| crystal | space group | case | method | remark | result |
|---|---|---|---|---|---|
| cubic BAs | #216 | H_{i}–As_{B} center, in its lowest form at each charge | DD-r²SCAN | not checked against measurements | relaxation volume in charge state 0 20.3 Å^3; strain derivative of the formation energy in charge state 0 under tensile biaxial strain in the (001) plane -282 meV/%; dE_f/dε for uniaxial stress ∥ [110] (ε > 0 in tension, q = 0, min. over orientations) -153 meV/%; strain sensitivity of the defect formation energy under [110] uniaxial tensile stress, signed maximum over orientations (q = 0) -124 meV/% |
| ferroelectric orthorhombic HfO2 | - | In_{i}, in the lowest form on its migration path | GGA-PBEsol | a rival form or path lies close; not checked against measurements | relaxation volume for q = +1, E_F at the VBM 19.2 Å^3; charge-state +1 relaxation volume, Fermi level pinned to the conduction band edge 21.0 Å^3 |
| diamond cubic Si | Fd-3m | B on Si's site next to a vacancy of Si, in its lowest form at each charge | DD-r²SCAN | the spin is unsure | relaxation volume for q = -1, E_F at the VBM -20.5 Å^3; charge-state -1 relaxation volume, Fermi level pinned to the conduction band edge -17.8 Å^3; slope of defect formation energy vs. (001) biaxial tensile strain, charge state -1, Fermi level at VBM 160 meV/%; dE_f/dε for uniaxial stress ∥ [110] (ε > 0 in tension, q = -1, E_F = E_VBM, min. over orientations) 52 meV/%; strain coefficient of the formation energy (tension positive) for uniaxial loading along [110] with free lateral relaxation, most positive over orientations, charge -1, Fermi level at E_V 98 meV/% |
| 4H-SiC | P63mc | O on C's site next to O on C's site, in its lowest form at each charge | DD-r²SCAN | not checked against measurements | relaxation volume for q = +2, E_F at the VBM 1.1 Å^3; charge-state +2 relaxation volume, Fermi level pinned to the conduction band edge 2.0 Å^3; slope of defect formation energy vs. (001) biaxial tensile strain, charge state +2, Fermi level at VBM -142 meV/%; dE_f/dε for uniaxial stress ∥ [100] (ε > 0 in tension, q = +2, E_F = E_VBM, min. over orientations) -234 meV/%; strain coefficient of the formation energy (tension positive) for uniaxial loading along [100] with free lateral relaxation, most positive over orientations, charge +2, Fermi level at E_V 83 meV/% |
| HfZrO4 | #7 | Cu_{i}, an ordered alloy, in the lowest form on its migration path | HSE | a rival form or path lies close; not checked against measurements | relaxation volume for q = +2, E_F at the VBM 12.0 Å^3; charge-state +2 relaxation volume, Fermi level pinned to the conduction band edge 15.5 Å^3 |
| Ta2Si | I4/mcm | off-center Cl on Ta's site | r²SCAN | - | relaxation volume in a 192-site supercell 4.4 Å^3; shortest defect–Ta distance 2.40 Å; displacement of the Cl defect atom from its site center 1.04 Å; QTAIM charge of the Cl defect atom -0.87 e |
| Zr4Al3 | #191 | Al_{i} | r²SCAN | a host atom left its site as it relaxed | relaxation volume in a 189-site supercell 23.0 Å^3; shortest defect–Zr distance 2.47 Å |
| Al3Ir | P63/mmc | Ir on Al's site, the 2b Al site | r²SCAN | the lattice has imaginary phonons in one or more functionals | relaxation volume in a 192-site supercell 5.2 Å^3; shortest defect–Al distance 2.54 Å; QTAIM charge of the Ir defect atom -3.47 e |
| Cu2O | #224 | Zn_{Cu}, in its lowest form at each charge | DD-r²SCAN | not checked against measurements | relaxation volume in charge state 0 2.3 Å^3 |
| cubic diamond (C) | - | Ni_{C}, in its lowest form at each charge | DD-r²SCAN | - | relaxation volume for q = -1, E_F at the VBM 8.9 Å^3; charge-state -1 relaxation volume, Fermi level pinned to the conduction band edge 8.0 Å^3; slope of defect formation energy vs. (001) biaxial tensile strain, charge state -1, Fermi level at VBM -466 meV/%; linear coefficient of E_f(ε) for uniaxial stress in the [110] direction, ε > 0 in tension, charge state -1, ε_F at the VBM -230 meV/% |
| Cu | Fm-3m | N migration by the interstitial mechanism, at the highest saddle for diffusion in three dimensions, N next to 4 Cu | r²SCAN | rough, from a coarse k-mesh | defect relaxation volume 13.3 Å^3 |
| wurtzite GaN | P63mc | B on Ga's site next to P on N's site, in its lowest form at each charge | HSE | not checked against measurements | relaxation volume in charge state 0 1.2 Å^3; strain derivative of the formation energy in charge state 0 under tensile biaxial strain in the (001) plane -27 meV/%; dE_f/dε for uniaxial stress ∥ [100] (ε > 0 in tension, q = 0, min. over orientations) -26 meV/%; strain sensitivity of the defect formation energy under [100] uniaxial tensile stress, signed maximum over orientations (q = 0) 25 meV/% |